crystal; space group; system; method; remark; result
the reaction Ni(CH2CHCH2)2* + H* → Ni(CH2CHCH2)* + CH3CHCH2* on Ni(111); -; -; harmonic transition-state theory on optB88-vdW//rev-vdW-DF2; "the same calculation in rev-vdW-DF2 missed its lab check on barriers; the saddle is only one stage's, and another may be higher; DFT didn't follow the whole path"; "log10 k_fwd (s⁻¹ per site, unit coverages) at 200 °C 1.6; log10 k_fwd (s⁻¹ per site, unit coverages) at 300 °C 3.7; log10 k_fwd (s⁻¹ per site, unit coverages) at 400 °C 5.2; log10 kb (s⁻¹ per site, unit coverages) at 300 °C 2.6"
c-silicon; -; magnesium substitutional, charge -1, spin 1/2, about C3v symmetry; PBEsol on HSE06 geometries; -; "total net spin on magnesium atoms 0.09 electrons; total net spin on silicon atoms 0.92 electrons"
Pca2₁ ZrO2 with 3.12% Sr on cation sites, compensated by vacancies on 1.56% of O sites; -; (111) film at 0% biaxial strain, one quasi-random Zr31SrO63 cell, uniform polarization reversal through the tetragonal structure; DFT-r2SCAN; not checked against measurements; "energy barrier to polarisation reversal, ΔEb 37.8 meV per formula unit; reaction energy of polarization switching, E_final − E_initial, without dopant rearrangement 24.4 meV per formula unit; Ps = ΔP/2 along the c axis 46.5 μC/cm²"
amorphous In-Ga-Zn oxide (In:Ga:Zn = 2:1:2); -; "Ga atom (with a share of the trapped electrons; neighbours O at 1.91, 1.99 and 2.05 Å; nearest metal In at 3.09 Å; 1.56 Å from the defect) at an O vacancy holding one H (charge -1; as H on metal; the missing O was bonded to 3 In and 1 Ga; nearest metals Ga at 1.6 Å, In at 2.2 Å, In at 2.4 Å, In at 2.5 Å and Ga at 3.4 Å)"; HSE06 on r2SCAN geometries; "such values missed their lab check; a learned potential made the glass; the structure isn't a minimum in HSE06; it may ionize in a larger cell; metals trap two of the electrons, and in HSE06 such forms are almost never as stable as charge +1"; "gallium-71 quadrupolar coupling C_Q -25.4 MHz; quadrupolar asymmetry 0.40"
gas-phase dissociative ionization e⁻ + MoO2Cl(OiPr) → MoO2(OiPr)⁺ + Cl + 2 e⁻; -; -; r2SCAN-D4//ωB97X-D3(BJ); not checked against measurements; thermochemical onset at 0 K 12.71 eV
gas-phase proton-transfer reaction WCl6 + HCOOH → W(HCOO)Cl5 + HCl; -; -; ωB97M-V//ωB97X-D3(BJ); this method missed its lab check on transition metals' reaction enthalpies; "enthalpy of reaction at 298 K 5.8 kJ mol⁻¹; reaction Gibbs free energy (T = 100 °C, p = 1 bar) 1.0 kJ mol⁻¹; reaction Gibbs free energy (T = 200 °C, p = 1 bar) 0.0 kJ mol⁻¹; reaction Gibbs free energy (T = 300 °C, p = 1 bar) -1.1 kJ mol⁻¹; reaction Gibbs free energy (T = 400 °C, p = 1 bar) -2.2 kJ mol⁻¹"
an isolated pair of neutral H and S atoms; -; lowest electronic state found, head-on collision, by centre-of-mass energy; scalar-relativistic Hartree-Fock; not checked against measurements; "apsis of the collision at 1000 eV 0.1178 angstrom; apsis of the collision at 3000 eV 0.0543 angstrom"
a single Cu adatom on Mo(110) with Ni in a quarter of its top layer; -; -; r2SCAN+rVV10; "the program warned about an electronic state; the added element's arrangement is assumed"; "shortest interatomic distance to Ni at the equilibrium adsorption site (lowest in energy) 2.33 angstrom; elevation above the unadsorbed surface's outermost atom at the energetically lowest site 1.60 angstrom; Bader charge at the most stable site -0.25 e; adatom local spin magnetic moment, magnitude, by Hirshfeld analysis at the energetically most favourable site 0.00 μ_B"
antifluorite dirhodium phosphide; -; -; DFT-PBEsol; not checked against measurements; (ħω_p)² 46.3 eV²
substitutional C_O in the a-Al2O3-based stack between TaN(001) electrodes, O excess 4.8 nm⁻²; -; 2.1 Å from the electrode's outer plane at interface 1, at a site bonded to 2 Al + 1 Ta, 8.0×10¹³ per cm²; LAK; "one site in one model; not checked against measurements"; defect formation energy (DFE) at the electrode's EF, w.r.t. C(graphite) and molecular O2 6.76 eV
the reaction SiHF3* → SiF3* + H* on Rh(111); -; -; harmonic transition-state theory on RPBE//rev-vdW-DF2; "it probably has a faster way to split; no saddle was found on the path; the reactant is unbound in this method, so this means little"; "base-10 logarithm of the forward reaction rate constant in s⁻¹ at 200 °C 13.0; base-10 logarithm of the forward reaction rate constant in s⁻¹ at 300 °C 13.1; base-10 logarithm of the forward reaction rate constant in s⁻¹ at 400 °C 13.1"
the reaction WOCl* → WO* + Cl* on W(110); -; -; r2SCAN+rVV10//rev-vdW-DF2; this method puts whole depositions too far uphill; ΔE of reaction with adsorbates at infinite separation 0.57 eV
Si2H6* decomposition to SiH3SiH2* and H* on the (111) face of iridium carrying 3.1 acetylacetonate groups per square nanometer; -; 1.61 nm² cell, acac: acetylacetonate; harmonic transition-state theory on r2SCAN+rVV10//rev-vdW-DF2; "the same calculation in rev-vdW-DF2 missed its lab check on clean surfaces' barriers; the layer rearranges into a lower form than its reference; the layer rearranges into a higher form than its reference, and a lower one may exist; the layer has a lower arrangement that the search missed; the barrier may be too high, as the path starts above the reactants' lowest state; the search may have missed a lower arrangement of the layer; the saddle is mainly another motion than the bond's breaking"; log10 kb (s⁻¹ per site, unit coverages) at 300 °C -7.0
CH2N5⁻ anion in water; -; "singlet; ligand, in any protonation state: 5-aminotetrazolate"; B3LYP-D4/C-PCM with no outer waters; -; "bond length r(N-H) at the H bearing the most positive charge 1.018 angstrom; vibrational zero-point energy 131.9 kJ mol⁻¹"
cobalt; P6_3/mmc; (0001) cleavage through a layer of interstitial H, 9.56 H per nm² or 1 per 2 primitive cells of the plane, neutral cell, cut between atomic planes 1.98 Å apart; r2SCAN+rVV10 on rescaled PBEsol geometries; not checked against measurements; "rigid ΔW_sep per H atom (doped minus pure crystal) -0.62 eV; ideal cleavage strength (rigid separation, estimated at the opening where the PBEsol stress peaks) 31.7 GPa; estimated change in peak cohesive stress (σ_max − σ_max,pure)/σ_max,pure at the PBEsol peak-traction opening -13.9 %"
amorphous Al2O3 with 7.2 OH groups/nm²; -; "surface O atom (bonded to 3 Al; accepting an H bond from O; 2.9 Å below the adsorbate-free surface's top heavy atom) beside intact adsorbed SiHCl3, coverage 0.90 per nm²"; r2SCAN+rVV10; "one small patch, and a learned potential made the glass; the surface is metastable, as it has a lower form; at best metastable, as a reacted form is lower; a bond of the surface opens"; "shortest O–Al bond length 1.78 angstrom; longest O-Al bond distance 1.92 angstrom; H···acceptor distance of the hydrogen bond accepted from O 1.62 angstrom"